Sc in place of one Ti atom 1.8 Å below the Si-terminated C54-TiSi2(111) surface, axes a < b < c | RPBE on rescaled rev-vdW-DF2 geometries (remark: the same calculation in rev-vdW-DF2 missed its lab check on pure metals; the clean surface is partly reconstructed) | E_sub (Sc replacing Ti, solid Sc and Ti as references) 0.05 eV | ΔE_seg (this site minus the equivalent site at 4.7 Å depth) -0.68 eV
single iridium atom substituted into the ruthenium lattice 2.3 Å beneath the (10-11) face | BEEF-vdW on rescaled rev-vdW-DF2 geometries (remark: the same calculation in rev-vdW-DF2 missed its lab check on pure metals) | E_sub (Ir replacing Ru, solid Ir and Ru as references) -0.09 eV | ΔE_seg (this site minus the equivalent site at 4.4 Å depth) 0.13 eV
tetragonal MoSi2(110) surface (Mo/Si-terminated) containing one Ni-on-Si point defect at a depth of 2.3 Å | RPBE on rescaled rev-vdW-DF2 geometries (remark: the same calculation in rev-vdW-DF2 missed its lab check on pure metals) | substitutional formation energy referenced to ferromagnetic solid Ni and to solid Si 1.47 eV | ΔE_seg (this site minus the equivalent site at 4.5 Å depth) -0.21 eV